1. gamma-tungsten trioxide, substitutional Sc on the W site (Sc_{W}) (site 1 of 2), site fraction 1/8: LDA (remark: doubtful) net magnetic moment of the simulation cell (spin only) 0.066 Bohr magnetons, largest local spin magnetic moment μ_spin 0.033 Bohr magnetons
2. lead dioxide, (110) surface slab, with a thickness of about 9 Å: PBEsol IP 6.86 eV
3. ordered Ta₀.₂₅Nb₁.₇₅N (P3m1): HSE06 N(E) within ~0.4 eV of EF 0.343 states/eV per atom
4. Pt₂Cu (001) surface (I4/mmm), slab thickness = 11.2 Å: HSE06 N(E) within ~0.2 eV of EF 0.789 states/eV per atom
5. Sr₂AuN (R3m): r²SCAN unit-cell parameter a 3.871 angstrom, unit-cell parameter c 22.43 angstrom, theoretical density 6.611 g/cm³, mean distance to the closest neighbouring atom 2.775 angstrom, shortest interatomic distance d_min 2.611 angstrom
6. SrNi2Zn3 (P6/mmm), Co substituting for Ni, 1 in 12: HSE12s N(E) within ~0.4 eV of EF 0.398 states/eV per atom
7. Sr₃BeN₂O (110) surface (P4/mmm), slab thickness = 7.9 Å: HISS calculated band gap Eg 2.09 eV
8. Ag₂SbAsSe₂ (Pmn2₁): r²SCAN (remark: doubtful) refractive index n (λ = 589 nm) 3.516
9. Ca₂Zn₃GaGe₄ (C222), substitutional Hg on the Zn site (Hg_{Zn}) (4-fold site), site fraction 1/9: PBEsol (remark: doubtful: it relaxed to a cell whose proportions differ from the given one's by over 8%) substitution energy E_sub 0.31 eV
10. Mo₂RuNi (I4/mmm): PBEsol N(E) within ~0.2 eV of EF 0.539 states/eV per atom, average electron speed at the Fermi level 6.184 10⁵ m/s, arithmetic mean of the Voigt and Reuss shear moduli 133.2 GPa, Young's modulus (Voigt–Reuss–Hill average) 345.8 GPa, stiffness matrix element C11 381.4 GPa, stiffness matrix element C12 261.6 GPa
11. KCuSe (P6₃/mmc), neutral K self-interstitial (Kᵢ), 24-atom cell, chemical potentials of the pure elements: AM05 (remark: doubtful: it includes the strain energy of another functional's geometry) energy of formation 2.79 eV
12. AuAl (0001) surface (P6₃/mcm), slab thickness = 9.5 Å: vdW-DF2 work function 4.86 eV
13. B₅P₂AsBi₂ (P1): r²SCAN calculated band gap Eg 0.84 eV
14. Ni₆Zn₈Ga (101̄1) surface (R3̄), slab thickness = 11.1 Å: PET-OMat-S (machine-learned potential) surface energy per unit area 1.27 J/m2
15. Mg₆CoSn₂ (P6̄2m), substitutional Al on the Mg site (Al_{Mg}) (13-fold site), site fraction 1/18: r2SCAN+rVV10 N(E) within ~0.4 eV of EF 0.399 states/eV per atom
16. RhNiCu2 (R-3m): PET-OMat-S (machine-learned potential) incompressibility 178 GPa
17. SiN2 (Pa-3), Bi substituting for Si, 1 in 16: DD-r2SCANH calculated largest eigenvalue gap in the neighborhood of the Fermi level 2.262 eV, calculated energy separation between the highest filled and lowest empty states 1.472 eV, net magnetic moment of the simulation cell (spin only) 1 Bohr magnetons, largest local spin magnetic moment μ_spin 0.158 Bohr magnetons
18. Nb₂PtAl₃ (R3̄m): r²SCAN volume per atom 15.7 Å3/atom
19. Ca₂Rh₂Sb (100) surface (C2/c), slab thickness = 14.4 Å: r2SCAN+SOC calculated band gap Eg 0.00 eV
20. La2PbI2 (P-3m1), neutral Pb vacancy, 35-atom cell, from the pure elements: r2SCAN+rVV10 (remark: doubtful: it includes the strain energy of another functional's geometry) energy of formation 3.05 eV
21. Ti₄Ir₃ (101̄0) surface (P6₃/m), slab thickness = 12.9 Å: HSE12s (remark: doubtful: it includes the strain energy of another functional's geometry) surface energy per unit area 2.62 J/m2
22. Cr3N (P312), neutral Cr-on-N antisite, 24-atom cell, N-rich: PET-MAD-S 1.6 (machine-learned potential) energy of formation 6.03 eV
23. ordered SrS₀.₂Se₀.₈ (I4/mmm): DSH calculated largest eigenvalue gap in the neighborhood of the Fermi level 3.840 eV, calculated energy separation between the highest filled and lowest empty states 3.840 eV
24. HfTiF6 (Fm-3m), O substituting for F, 4.17% O: PBEsol N(E) within ~0.4 eV of EF 0.425 states/eV per atom, spin polarization near the Fermi level 97.63 %, net magnetic moment of the simulation cell (spin only) 7 Bohr magnetons, largest local spin magnetic moment μ_spin 1.282 Bohr magnetons